Calculated properties

crystal & case & theory & remark & result \\
\hline
the reaction Ir(CH2CHCHCH)* → Ir* + CH2CHCHCH* on Ir(100) & - & harmonic transition-state theory on optB88-vdW//rev-vdW-DF2 & the same calculation in rev-vdW-DF2 missed its lab check on barriers & log10 of the forward rate constant in s⁻¹ (200 °C) 5.7; log10 of the forward rate constant in s⁻¹ (300 °C) 7.0; log10 of the forward rate constant in s⁻¹ (400 °C) 7.9; log10 of the backward rate constant in s⁻¹ (300 °C, per site at unit coverages) 5.2 \\
surface reaction SiH$_{3}$Cl* → SiH$_{2}$Cl* + H* over PtSi(011), Si-terminated, axes b < a < c, with a preadsorbed Pt density of 17.7 per nm² & slab area 1.58 × 10⁻¹⁴ cm² per cell & harmonic transition-state theory on rev-vdW-DF2 & this method missed its lab check on clean surfaces' barriers; an adsorbed state may be short-lived; it may split as it lands; the path may rise further; only an estimate, as no saddle converged; further bonds break past the saddle & log10 of the forward rate constant in s⁻¹ (200 °C) 12.8; log10 of the forward rate constant in s⁻¹ (300 °C) 12.7; log10 of the forward rate constant in s⁻¹ (400 °C) 12.6 \\
reaction Mo((CH3)3CN)2(N(CH3)2)2* → Mo((CH3)3CN)2(N(CH3)2)* + N(CH3)2* on Si-terminated tetragonal MoSi2(112) precovered with 4.8 CH3 per nm² & slab area 1.65 × 10⁻¹⁴ cm² per cell & harmonic transition-state theory on r²SCAN+rVV10//rev-vdW-DF2 & the same calculation in rev-vdW-DF2 missed its lab check on clean surfaces' barriers; the surface itself rearranges; the layer rearranges into a higher form than its reference, and a lower one may exist; may be too fast, as any rise to the separated fragments isn't counted & log10 of the forward rate constant in s⁻¹ (200 °C) -8.9; log10 of the forward rate constant in s⁻¹ (300 °C) -6.0; log10 of the forward rate constant in s⁻¹ (400 °C) -4.0; log10 of the reaction probability per collision from the gas (300 °C, if the layer doesn't block it) -19.5 \\
the reaction SiBrCl3* → SiBrCl2* + Cl* on Si/Ti-terminated C54-TiSi2(131) (axes a < b < c) & - & harmonic transition-state theory on RPBE//rev-vdW-DF2 & the reactant is unbound in this method, so this means little & log10 of the forward rate constant in s⁻¹ (200 °C) 12.6; log10 of the forward rate constant in s⁻¹ (300 °C) 12.6; log10 of the forward rate constant in s⁻¹ (400 °C) 12.6 \\